a Si dangling bond (backed by two Ge and one O) with added OH near the interface of HfO2/SiO2 on Si0.75Ge0.25(001) strained to Si (0.4-Å depth in Si$_{0.75}$Ge$_{0.25}$ relative to interface 4, where the lower (001) face of Si$_{0.75}$Ge$_{0.25}$ meets SiO$_{2}$) was studied in r2SCAN (remark: one site in one model; shallow levels aren't counted; a lower structure may be missing), where its thermodynamically stable charge state for all Fermi levels in the Si$_{0.75}$Ge$_{0.25}$ gap equals 0.00 e.